Calculated properties

Q: What does HSE06 hybrid DFT give for a N monovacancy in cubic BN (charge 0, spin 1/2, about D2d symmetry, nucleus: B with 4 N at 1.56 Å, 2.48 Å from the atom with the most spin, mean of 4 alike) (remark: in a test radical the isotropic part was over 25% off the all-electron value)?
A: The isotropic component of the boron-11 hyperfine interaction is 7.38 MHz and the A_dip(¹¹B) (A∥ = A_iso + 2A_dip) is 0.87 MHz.

Task: estimate the r2SCAN on HSE06 geometries result for an Al–B defect pair (Al_Si–B_Si) in quartz (O2Si) in P3221, No. 154 (charge -1, spin 1/2, about C1 symmetry, nucleus: B with 4 O at 1.43 to 1.53 Å, part of the defect, 1.53 Å from the atom with the most spin) (remark: HSE06, which gave the structure, may spread the hole too far; in a test radical the isotropic part was over 25% off the all-electron value).
Answer: isotropic component of the boron-11 hyperfine interaction -18.3 MHz and A_dip(¹¹B) (A∥ = A_iso + 2A_dip) 2.73 MHz

Task: estimate the HSE06 hybrid DFT result for a B–vacancy defect pair (B_Si–V_C) in 4H-CSi (4H polytype, charge 0, spin 1/2, on the hexagonal site of C and the quasi-cubic site of Si, about Cs symmetry, nucleus: B with 3 C at 1.63 to 1.64 Å, part of the defect, 3.54 Å from the atom with the most spin) (remark: in a test radical the isotropic part was over 25% off the all-electron value).
Answer: isotropic component of the boron-11 hyperfine interaction -0.79 MHz and A_dip(¹¹B) (A∥ = A_iso + 2A_dip) 0.48 MHz

Task: estimate the DD-PBE0 on HSE06 geometries result for a B–vacancy defect pair (B_Si–V_N) in N2OSi2 in Cmc21, No. 36 (charge -1, spin 1/2, about C1 symmetry, nucleus: B with 1 O at 1.42 Å and 2 N at 1.50 to 1.54 Å, part of the defect and with the most spin) (remark: this charge is never the stable one).
Answer: isotropic component of the boron-11 hyperfine interaction 73.9 MHz, A_dip(¹¹B) (A∥ = A_iso + 2A_dip) 15.6 MHz, ¹¹B quadrupolar coupling constant C_Q 1.94 MHz and integrated spin magnetization in the atom's Voronoi volume 0.280 electrons

Q: What does r2SCAN on HSE06 geometries give for a B–N defect pair (B_Si–N_Si) in Si (charge -1, spin 1/2, about C3v symmetry, nucleus: B with 3 Si at 2.01 Å, part of the defect and with the most spin) (remark: sensitive to the k-mesh; in a test radical the isotropic part was over 25% off the all-electron value)?
A: The isotropic component of the boron-11 hyperfine interaction is 68.4 MHz and the A_dip(¹¹B) (A∥ = A_iso + 2A_dip) is 20.9 MHz.

Task: estimate the PBEsol on HSE06 geometries result for a B–H defect pair (B_Ge–H_i) in zinc-blende Si0.5Ge0.5 (an ordered alloy, charge -1, spin 1/2, about C3v symmetry, nucleus: B with 1 H at 1.32 Å and 3 Si at 2.05 Å, part of the defect, 3.06 Å from the atom with the most spin) (remark: this charge is never the stable one; probably depends on the cell's size).
Answer: isotropic component of the boron-11 hyperfine interaction 48.7 MHz, A_dip(¹¹B) (A∥ = A_iso + 2A_dip) 4.99 MHz, ¹¹B quadrupolar coupling constant C_Q 1.11 MHz and integrated spin magnetization in the atom's Voronoi volume 0.072 electrons

Q: What does HSE06 hybrid DFT give for B on Si's site next to C on N's site in beta-Si3N4 in P63/m (charge +1, spin 1/2, on the N site with 3 Si at a mean 1.73 Å, about C1 symmetry, nucleus: B with 3 N at 1.47 to 1.50 Å, part of the defect, 2.72 Å from the atom with the most spin) (remark: in a test radical the isotropic part was over 25% off the all-electron value)?
A: The isotropic component of the boron-11 hyperfine interaction is -1.07 MHz and the A_dip(¹¹B) (A∥ = A_iso + 2A_dip) is 0.94 MHz.

Task: estimate the HSE06 hybrid DFT result for a B atom occupying a Hf lattice site in monoclinic HfO2 in P21/c, No. 14 (charge 0, spin 1/2, about C1 symmetry, nucleus: B with 3 O at 1.37 to 1.40 Å and 1 Hf at 2.54 Å, part of the defect, 3.39 Å from the atom with the most spin) (remark: in a test radical the isotropic part was over 25% off the all-electron value).
Answer: isotropic component of the boron-11 hyperfine interaction -0.03 MHz and A_dip(¹¹B) (A∥ = A_iso + 2A_dip) 0.53 MHz

Task: estimate the DD-PBE0 on HSE06 geometries result for a B–B defect pair (B_Ga–B_Ga) in GaN (charge +1, spin 1/2, about C1 symmetry, nucleus: B with 3 N at 1.52 to 1.53 Å, part of the defect, 2.92 Å from the atom with the most spin).
Answer: isotropic component of the boron-11 hyperfine interaction -0.17 MHz, A_dip(¹¹B) (A∥ = A_iso + 2A_dip) 0.67 MHz, ¹¹B quadrupolar coupling constant C_Q 3.59 MHz and integrated spin magnetization in the atom's Voronoi volume 0.002 electrons